Calculated properties

According to DFT-HSE06, a chlorine atom occupying an arsenic lattice site in cubic ordered AlSb₀.₁₂₅As₀.₈₇₅ in F4̄3m, no. 216 (ordered alloy, 24g Wyckoff site, 4-fold Al coordination, average bond length 2.47 Å) has a distance from the Cl atom to its nearest neighbour, Al (charge +2) of 2.44 Å, a displacement of the Cl atom from the lattice site (charge +2) of 0.29 Å, a distance from the Cl atom to its nearest neighbour, Al (charge 0) of 2.36 Å and a displacement of the Cl atom from the lattice site (charge 0) of 1.00 Å.
According to DFT-r2SCAN, Cl on P's site in InAl3P4 in P-43m (an ordered alloy) has a distance from the Cl atom to its nearest neighbour, Al (charge 0) of 2.31 Å and a displacement of the Cl atom from the lattice site (charge 0) of 1.04 Å.